formula	case	theory	remark	activation energy offset from zirconium self-diffusion by vacancy hopping (migration energy difference minus vacancy binding energy) [eV]
Cu on Zr's site in amorphous Zr41Si11N48	mean over sites	RPBE on r2SCAN geometries	not checked against measurements; a learned potential made the glass; other atoms move most in some hops; some hops don't start from their lowest state; some hops differ from the host atom's; only 2 sites gave a value; sites were chosen for an easy hop of the host's atom	-1.37
substitutional Cu on the Zr site in amorphous ZrB2	mean over sites	PBEsol on r2SCAN geometries	not checked against measurements; a learned potential made the glass; some hops differ from the host atom's; some hops end in hardly any well; sites were chosen for an easy hop of the host's atom	-0.88
substitutional Cu on the Zr site in amorphous Ru50Zr50	mean over sites	RPBE on r2SCAN geometries	the same calculation in r2SCAN missed its lab check; a learned potential made the glass; only 1 site gave a value; sites were chosen for an easy hop of the host's atom	0.10
substitutional Cu on the Zr site in amorphous Ni50Zr50	mean over sites	RPBE on r2SCAN geometries	the same calculation in r2SCAN missed its lab check; a learned potential made the glass; only 1 site gave a value; sites were chosen for an easy hop of the host's atom	0.42
Ir on Zr's site in amorphous Ni50Zr50	mean over sites	PBEsol on r2SCAN geometries	the same calculation in r2SCAN missed its lab check; a learned potential made the glass; some hops differ from the host atom's; only 1 site gave a value; sites were chosen for an easy hop of the host's atom	0.91
substitutional Ru on the Zr site in amorphous Zr41Si11N48	mean over sites	RPBE on r2SCAN geometries	not checked against measurements; a learned potential made the glass; some hops don't start from their lowest state; some hops end in hardly any well; some hops differ from the host atom's; sites were chosen for an easy hop of the host's atom	-0.60
Mo on Zr's site in amorphous Ru50Zr50	mean over sites	r2SCAN	this method missed its lab check; a learned potential made the glass; only 1 site gave a value; sites were chosen for an easy hop of the host's atom	0.48
Au on Zr's site in amorphous Ni50Zr50	mean over sites	RPBE on r2SCAN geometries	the same calculation in r2SCAN missed its lab check; a learned potential made the glass; only 1 site gave a value; sites were chosen for an easy hop of the host's atom	0.47
substitutional Ir on the Zr site in amorphous Zr41Si11N48	mean over sites	PBEsol on r2SCAN geometries	not checked against measurements; a learned potential made the glass; some hops don't start from their lowest state; other atoms move most in some hops; some hops differ from the host atom's; only 2 sites gave a value; sites were chosen for an easy hop of the host's atom	-1.74
substitutional Ru on the Zr site in amorphous Ru50Zr50	mean over sites	r2SCAN	this method missed its lab check; a learned potential made the glass; only 1 site gave a value; sites were chosen for an easy hop of the host's atom	0.44